Computed values

crystal; symmetry; system; functional; result
monoclinic HfZn2O4; C2/m; -; r2SCAN+D3(BJ)-ATM; electron effective mass m* 0.36 m₀
TaZrS3Te; P3m1; -; rVV10; formation enthalpy -1.09 eV atom⁻¹
rhombohedral Au3Ag2Ca; R3m; -; DFT-HSE06; "DOS near EF (about ±0.4 eV) 0.287 states/eV per atom; highest Gamma-point phonon wavenumber of the calculated cell 216.6 1/cm; CaAu5–CaAg5 mixing energy (F-43m endmembers as reference) -55.97 meV/atom"
triclinic Sn2Ca3GeTe6; P1; -; PET-MAD-S 1.6 (machine-learned potential); "vt (polycrystal) 2.078 km s⁻¹; Debye temperature ΘD from the average sound velocity 215.6 K"
orthorhombic LuAt3; Cmcm; -; PET-MAD-S 1.6+D3(BJ) (machine-learned potential); formation enthalpy -1.29 eV atom⁻¹
K2PtS2; Cmc21; at 1 GPa; DFT-r2SCAN; "lowest optical phonon frequency at Γ (imaginary shown as negative) 22.46 1/cm; mean high-frequency relative permittivity 4.895; static refractive index n(0) averaged over directions 2.212"
B2NP; P3m1; +3% biaxial strain in the (11-20) plane, other dimensions held; DFT-r2SCAN; calculated minimum vertical band gap 0.702 eV
rhombohedral Ir3CoSb4Se4; R3; -; SevenNet-0 (machine-learned potential); "arithmetic mean of the Voigt and Reuss shear moduli 35.31 GPa; Young's modulus (Voigt–Reuss–Hill average) 95.99 GPa; single-crystal elastic constant C11 163.3 GPa; single-crystal elastic constant C12 94.23 GPa; single-crystal elastic constant C13 89.63 GPa; single-crystal elastic constant C33 151.6 GPa"